First-principles data

Task: estimate the rev-vdW-DF2//r2SCAN+rVV10 result for the reaction O-AlMeCl* + H2O → O-AlCl(OH)* + CH4 (co-reactant's ligand exchange; following O-H* + AlMe2Cl → O-AlMeCl* + CH4; the grafted Al is bonded to one O and one OH of the surface) on OH-terminated α-cristobalite SiO₂(101), 4.9 single SiOH/nm² (1.63 nm² cell) (remark: r2SCAN+rVV10 missed its lab check on barriers).
Answer: transition-state energy relative to the adsorbed state 1.09 eV, transition state energy with respect to the isolated reactants 0.07 eV and energy barrier of the reverse surface reaction, from adsorbed products 1.58 eV

Task: estimate the HSE06 on r2SCAN geometries result for an O atom (bonded to 1 Ga and 2 Zn; 2.70 Å from the defect) at interstitial H (charge -1; as H on metal; nearest metals Zn at 1.6 Å, Zn at 1.7 Å, Zn at 2.4 Å, Zn at 2.8 Å and Ga at 3.5 Å) in amorphous Ga-Zn oxide (Ga:Zn = 2:1) (remark: such values missed their lab check; a learned potential made the glass; usually not the lowest form at this charge; includes a lasting rearrangement of the glass; the sign means little, as η is near 1).
Answer: C_Q (e²qQ/h) of ¹⁷O -3.65 MHz

Task: estimate the r2SCAN result for a Ge dangling bond (backed by three Ge) near the interface of GeO2 on Ge(001) (0.9 Å into the Ge from interface 1, total charge 0, reaction: Ge• + HF → Ge-F + H) (remark: one path at one site in one model; a route with other bond changes is lower; may include a change elsewhere in the stack; not checked against measurements).
Answer: energy of the transition state with respect to the neutral dangling bond plus free HF 1.52 eV

Task: estimate the r2SCAN-D4/SMD//B3LYP-D4 result for the aqueous process yielding SiF₃(OP(O)(OH)₂) + SiF₂(OH)₂ from H₃PO₄ + SiF₂(OH)(OSiF₃) (undissociated molecules at 1 mol/L in pure water, no explicit solvent) (remark: checked against only a few measurements).
Answer: reaction free energy at 25 °C 14.2 kJ/mol

Task: estimate the rev-vdW-DF2 on r2SCAN+rVV10 geometries result for one CO2 molecule in amorphous C₉₆H₅₄ (a-C:H, [H] = 36 at.%) (at one cell's bottleneck, centred 1.79 Å from the nearest atom of the undisturbed glass, closest contact O to H 1.90 Å) (remark: not checked against measurements; the glass is a bond-switching model; for the intact gas, which may also react with the glass).
Answer: overall permeation barrier along the optimal minimum-energy path (MEP) through the glass, referenced to the isolated gas species 1.25 eV and Ea for diffusion (highest transition state on the easiest route through the glass vs. the most stable site) 1.71 eV

Task: estimate the HSE06 ΔSCF on r2SCAN+rVV10 geometries result for a C atom (bonded to 2 C and N) of intact adsorbed aniline on hydroxylated monoclinic HfO₂(-111) surface (2.3 terminal OH/nm², 2.3 bridging OH/nm²) (coverage 0.76 per nm²) (remark: its lab check passed, but had no case like this).
Answer: C 1s core-level binding energy (CLBE, from the surface's pre-adsorption vacuum level, aligned to one measured peak) 291.18 eV

Q: What does HSE06 give for tetragonal (P42/nmc) ZrO₂ co-doped with 12.5 at.% Gd and 12.5 at.% Ta (cation basis) (stress-free, one quasi-random Zr24Gd4Ta4O64 cell) (remark: not checked against measurements)?
A: The mean high-frequency relative permittivity is 4.68.

Task: estimate the harmonic transition-state theory on optB88-vdW//rev-vdW-DF2 result for the reaction Ru(cod)(CO)3* → Ru(cod)(CO)2* + CO* on Ru(0001) (cod: 1,5-cyclooctadiene) (remark: the same calculation in rev-vdW-DF2 missed its lab check on barriers; a ligand is bound by another atom than usual; the saddle is mainly another motion than the bond's breaking).
Answer: log10 of the forward rate constant in s⁻¹ at 200 °C 13.0, log10 of the forward rate constant in s⁻¹ at 300 °C 13.1 and log10 of the forward rate constant in s⁻¹ at 400 °C 13.1

Q: What does transition-state theory on HSE06-D3(BJ)//r2SCAN+rVV10 give for the reaction O-H* + SiPh(OMe)3 → O-SiPh(OMe)2* + MeOH (first ligand exchange) on hydroxylated (0001) surface of α-Al₂O₃ with a bridging OH density of 15.3 nm⁻² (1.37 nm² cell) (remark: r2SCAN+rVV10 missed its lab check on barriers; a higher saddle may lie on the way)?
A: The log10 k_ads→TS (k in s⁻¹) at 100 °C is -4.4, the log10 k_ads→TS (k in s⁻¹) at 200 °C is -0.9, the log10 k_ads→TS (k in s⁻¹) at 300 °C is 1.4 and the log10 k_ads→TS (k in s⁻¹) at 400 °C is 3.0.

Task: estimate the HSE06 on r2SCAN geometries result for a Zn atom (bonded to 4 O; 3.84 Å from the defect) at interstitial H (charge -1; as H on metal; nearest metals Zn at 1.6 Å, Zn at 1.7 Å, Zn at 2.2 Å, Zn at 2.8 Å and Zn at 3.2 Å) in amorphous Ga-Zn oxide (Ga:Zn = 1:5) (remark: such values missed their lab check; a learned potential made the glass; usually not the lowest form at this charge; includes a lasting rearrangement of the glass).
Answer: ⁶⁷Zn quadrupolar coupling constant C_Q 30.6 MHz

Task: estimate the RPBE//rev-vdW-DF2 result for Rh(acac)3 adsorbed on Rh(111) precovered with 15.9 Si per nm² (1.57 nm² cell, acac: acetylacetonate) (remark: the same calculation in rev-vdW-DF2 missed its lab check on clean surfaces; it binds differently on the clean surface).
Answer: E_ads − E_ads(clean surface), positive if weaker -1.25 eV

Q: What does HSE06 give for a substitutional silver impurity neighboring a hydrogen interstitial in diamond cubic silicon (charge +1, spin 1/2, about C1 symmetry, nucleus: Ag with 1 H at 1.77 Å and 4 Si at 2.40 to 2.77 Å, part of the defect, 2.52 Å from the atom with the most spin) (remark: transition-metal guests' couplings missed their lab check)?
A: The a_iso(¹⁰⁷Ag) is 10.9 MHz and the (A∥ − A_iso)/2 for ¹⁰⁷Ag is -17.3 MHz.

Q: What does B2GP-PLYP-D3(BJ)//ωB97X-D3(BJ) give for gaseous Co(tBu-dad)⁻ (quintet, anion of: (1,4-di-tert-butyl-1,4-diazabutadiene)cobalt) (remark: the triplet is spin-contaminated, so the true gap may differ much; a ground state's spin is unsure)?
A: The triplet energy relative to the quintet (without ZPE) is 0.30 eV.

Q: What does RPBE on rescaled r2SCAN geometries give for TaC (space group Fm-3m)?
A: The ΔHf is -0.6 eV/atom.
Measurements on TaC (Fm-3m) find a formation enthalpy of -35 kcal/mol (298 K).

Task: estimate the transition-state theory on optB88-vdW//r2SCAN+rVV10 result for the reaction Ru(dmbd)(CO)3 → Ru(dmbd)(CO)2* + CO* (Ru(dmbd)(CO)3 = tricarbonyl(2,3-dimethylbutadiene)ruthenium) at a full inhibitor layer of pyridine (bound by pyridine → C5H4N* + ½ H2; 4.5 per nm²), less one molecule per cell, on clean TiN (100) facet (1.78 nm² cell, gas at 10 Pa) (remark: not checked against measurements; with estimated vibrations).
Answer: common logarithm of the rate coefficient for the reverse process (per second) at 250 °C 5.4

Task: estimate the PBE0-D3(BJ) result for gaseous [Ga(OMe)]2.
Answer: dipole moment 0.05 D, highest occupied molecular orbital eigenvalue, ε_HOMO -5.82 eV, computed energy difference between the LUMO and the HOMO 4.99 eV, zero-point vibrational energy 218.3 kJ/mol, standard molar entropy at 298 K 420 J/(mol K) and harmonic wavenumber of the most intense infrared absorption 1104 cm-1

Q: What does HSE06 give for rhodium on the tin site in cassiterite (tin dioxide)?
A: The q_max (stable charge states) is 1 e and the lowest thermodynamically stable charge state is -1 e.

Task: estimate the r2SCAN + a Boltzmann size-effect model result for L12 Rh₃Ti (averaged over orientations, single crystal with fully diffuse surfaces) (remark: not checked against measurements; its bulk resistivity comes from a calculation that missed its lab check).
Answer: ρ_film (5 nm, 295 K) 19.3 μΩ·cm, ρ_film (10 nm, 295 K) 15.6 μΩ·cm, ρ_film (20 nm, 295 K) 13.7 μΩ·cm and ρ_film (50 nm, 295 K) 12.6 μΩ·cm

Task: estimate the LAK on r2SCAN geometries result for a Ga atom (bonded to 4 O; 2.71 Å from the defect) at interstitial H (charge +1; as a hydroxyl; nearest metals Zn at 2.4 Å, In at 2.6 Å, Zn at 2.6 Å, Ga at 2.7 Å and In at 2.8 Å) in amorphous indium gallium zinc oxide with an atomic ratio of In:Ga:Zn = 2:1:1 (remark: such values missed their lab check; a learned potential made the glass; includes a lasting rearrangement of the glass; the sign means little, as η is near 1).
Answer: nuclear quadrupole coupling constant C_Q of ⁷¹Ga -9.5 MHz

Task: estimate the PBE0-D3(BJ) result for the gas-phase reaction NbO(NEtMe)3 → NbO(NEtMe)2 + NEtMe.
Answer: initial-state Nb-N bond length for the ligand that is lost 1.992 Å, Σ(Wiberg-Mayer bond orders) to the leaving ligand 0.93, k_rel (relaxed force constant) of the bond undergoing dissociation 319 N/m, Q_Bader(L), L = leaving ligand, reactant geometry -0.50 e and ΔE_elec for dissociation into unrelaxed fragments 387 kJ/mol

Task: estimate the harmonic transition-state theory on r2SCAN+rVV10//rev-vdW-DF2 result for the reaction AlH3I* → AlH2I* + H* on Al-terminated Al3Ti(110) (remark: the same calculation in rev-vdW-DF2 missed its lab check on barriers).
Answer: log10 of the forward rate constant in s⁻¹ at 200 °C 12.3, log10 of the forward rate constant in s⁻¹ at 300 °C 12.6, log10 of the forward rate constant in s⁻¹ at 400 °C 12.7 and base-10 logarithm of the per-site reverse rate constant in s⁻¹ at 300 °C and unit coverages 11.8

Task: estimate the transition-state theory on r2SCAN-D4//PBE0-D3(BJ) result for the gas-phase reaction TaO(NMe2)3 → Ta(O)H(NMe2)2 + MeN=CH2 (remark: not checked against measurements; the saddle lies below the separated products).
Answer: log10 of the high-pressure-limit rate constant in s⁻¹ at 200 °C -8.1, log10 of the high-pressure-limit rate constant in s⁻¹ at 300 °C -4.3 and log10 of the high-pressure-limit rate constant in s⁻¹ at 400 °C -1.6

Q: What does B3LYP-D4/C-PCM give for the third intermediate in the aqueous cleavage of the Si-O bond of Si(OSiH3)2(OH)-OSiH3 (a cluster model of SiO2) by water (3 further explicit waters, in pure water, associative path; at this point: adduct)?
A: The internuclear distance of the scissile Si–O bond to the leaving group is 2.017 Å.

Task: estimate the PBEsol ΔSCF on r2SCAN+rVV10 geometries result for a Si atom (in Cl3Si; bonded to 3 Cl, and to O of the surface) of reacted SiCl4 (split into Cl3Si (on O and Zr) and Cl (on Zr)) on clean m-ZrO₂(-111) (coverage 0.75 per nm²) (remark: its lab check passed, but had no case like this; other products may be lower).
Answer: Si 2p3/2 core-level binding energy (CLBE, from the surface's pre-adsorption vacuum level, aligned to one measured peak) 108.55 eV